Computed values

Pd4Sb4TeSe3 (R3) was studied in DFT-PBE (remark: doubtful: it includes the strain energy of another functional's geometry), where its ΔH_mix relative to PdSbSe (P213) and PdSbTe (P213) equals 9.312 meV per atom.

Al6In2As5N3 (Pm) was studied in DFT-PBEsol, where its atomic volume equals 18.2 Å^3/atom.

the cadmium mercury zinc sulfide Cd2HgZn2S5 (R3m) was studied in PET-MAD-S 1.6 (machine-learned potential), where its heat of formation equals -0.75 eV atom⁻¹.

The (11-20) surface of Ru-Pt-Ni compound Ru2PtNi (P3m1) (slab thickness = 4.0 Å) was studied in PET-OMat-S (machine-learned potential), where its γ_surf equals 2.50 J m-2.

Within PET-MAD-S 1.6 (machine-learned potential), the (100) surface of Au-Cu-Sn compound Au3CuSn4 (C2/m) (slab thickness = 5.4 Å) is found to have a γ_surf of 0.90 J m-2.

Pb incorporated on the Sb sublattice in hafnium antimonide Hf3Sb (P63/mmc) (1/6 substitution) was studied in MACE-MPA-0 (machine-learned potential), where its substitution energy E_sub equals 0.97 eV.

The (11-20) surface of indium gallium aluminum phosphide In2Ga2AlP5 (R3m) (slab thickness = 6.0 Å) was studied in DFT-PBE, where its electron affinity χ equals 4.76 eV.

Within DFT-PBEsol, the (110) surface of rock-salt BaSe (Fm-3m) (6.9 Å film) is found to have a calculated Eg of 1.06 eV. As measured, bulk BaSe (NaCl type, Fm-3m) has a band gap of 3.42 eV (single crystal, 2 K, indirect, X conduction band to Gamma valence band).

Within DFT-PBEsol, TiCs2PCl (P-6m2) is found to have an atomic volume of 35.8 Å^3/atom.

Within PET-OMat-S (machine-learned potential), ordered Mg0.5Hg0.5S (R3m) (remark: without LO-TO splitting) is found to have a maximum zone-center phonon frequency (no LO-TO splitting) of 316 1/cm.

A (110) thin film of Al (thickness: approx. 10 Å) was studied in LDA (VWN), where its electronic density of states near the Fermi level (within about 0.2 eV) equals 0.517 states/eV per atom.

A (100) thin film of Pt-Au-Cu compound Pt3Au2Cu (thickness: approx. 9 Å, indexing: ordered cell, substitution: Ag for outermost Au) was studied in revPBE, where its WF equals 4.37 eV.

The (110) surface of Li3Ag (Fm-3m) (4.5 Å film) was studied in AM05, where its WF equals 2.65 eV.

An ultrathin sheet of zirconium tin sulfide ZrSnS4 (P2/m) (layer count 1) was studied in PBE+D3(BJ), where its average nearest-neighbor distance equals 2.561 Å, its geometric thickness (center to center of the outermost atoms) equals 2.950 Å, its lattice parameter a equals 3.648 Å and its cell parameter along the b axis equals 6.401 Å.

Within DFT-PBEsol, a neutral Si vacancy (next to 1 Co, 1 Ir, 2 Ni and 6 Si) in IrCoNiSi6 (Imm2) (36-atom cell, from the pure elements) is found to have a formation energy of 2.27 eV.

Within DFT-PBEsol, the TiSiN2O(010) surface (Cc) (slab thickness = 11.6 Å) is found to have a calculated Eg of 1.86 eV.